First-principles data

The reaction SiH3(NiPr2) → SiH2(NiPr2)* + H* (SiH3(NiPr2) = (diisopropylamino)silane) at a full inhibitor layer of aniline (bound by aniline → C6H6N* + ½ H2; 2.6 per nm²) on bare Mo(110) (1.54 nm² cell) was studied in r2SCAN+rVV10, where its reacting Si-H distance at the transition state equals 2.52 Å and its reacting H-Mo distance at the transition state equals 1.84 Å.
a pair of neutral V and Te atoms in vacuum (lowest state found, E_int/Vnn, with Vnn the nuclear repulsion energy) was studied in scalar-relativistic r2SCAN (remark: not checked against measurements; r2SCAN's free V atom has a configuration that isn't the lowest in CCSD(T)), where its screening function at r = 1 Å equals 0.00998, its screening function at r = 1.1 Å equals 0.00727, its screening function at r = 1.2 Å equals 0.00516, its screening function at r = 1.3 Å equals 0.00369, its screening function at r = 1.4 Å equals 0.00261 and its screening function at r = 1.5 Å equals 0.00179.